DFT results

We ran r²SCAN on the Gd-Pd-Pt-Sn compound Gd₂PdPt₃Sn₂ (#156) and found that its cell volume per atom is 20.5 Å³/atom.
We ran r2SCAN+U shifted to the HSE06 gap on FrUF₆ (francium uranium fluoride) (#148) and found that its lowest photon energy with direct absorption coefficient α_dir ≥ 1 μm⁻¹ is 6.64 eV, its calculated energy difference ΔE (absorption onset minus band gap) is 2.30 eV, its lowest photon energy with direct absorption coefficient α_dir ≥ 10 μm⁻¹ is 7.03 eV, its optical absorption coefficient for vertical transitions at a wavelength of 589 nm is 0.00 per μm and its theoretical maximum power conversion efficiency of a 0.5 μm thick solar cell from direct absorption is 0.0 %.
When GaW₄S₈ (gallium tungsten sulfide) (#216) is calculated with r²SCAN, the optical reflectivity R at 450 nm is 41 %, the optical reflectivity R at 550 nm is 38 %, the optical reflectivity R at 633 nm is 33 % and the optical reflectivity R at 650 nm is 32 %.
We ran r2SCAN+U on LiNpCl5 (C2/c) and found that its cell volume per atom is 30.8 Å³/atom.
We ran r²SCAN on the Ca-Y-Pd compound CaY₃Pd₁₂ (#123) and found that its interband ε2 at 0.5 eV is 18, its interband ε2 at 0.75 eV is 4.2, its interband ε2 at 1 eV is 5.1, its interband ε2 at 1.25 eV is 15, its interband ε2 at 1.5 eV is 14 and its interband ε2 at 2 eV is 13.
We ran HSE06 on Ni1 O9 P3 (#57) and found that its calculated band gap Eg is 2.47 eV.
When ZrFeRhSi₂ (zirconium iron rhodium silicide) (#119) is calculated with r²SCAN, the number of electrons in occupied 3p states per Si atom is 3.0 and the DOS-weighted average of E − EF over occupied Si 3p states is -4.12 eV.
When CsPa2O6 (Fd-3m) is calculated with r²SCAN, the magnetic moment per atom is 0.11 μB/atom.
We ran r²SCAN on ordered Ta₁.₅Nb₁.₅Ir (#25) and found that its average Ta Bader charge is 0.74 e, its average Nb Bader charge is 0.79 e and its average Ir Bader charge is -2.30 e.
We ran r²SCAN on the Zr-Ru-Ir compound Zr₃RuIr₂ (#65) and found that its distance between the nearest zirconium and iridium atoms is 2.84 angstrom and its distance between the nearest zirconium and ruthenium atoms is 2.84 angstrom.
We ran r²SCAN on Cs2(H3PO4)(SeO4) (P21/c) and found that its first-order pressure coefficient of the electronic gap is 102 meV/GPa, its calculated change in band gap per unit volumetric strain is -2.06 eV, its calculated rate of change of the minimum vertical gap with the natural logarithm of volume is -2.01 eV and its bulk modulus is 20.2 GPa.
When the Ta-Cu compound Ta₂Cu (#140) is calculated with r²SCAN, the D(EF) is 0.62 per eV per atom.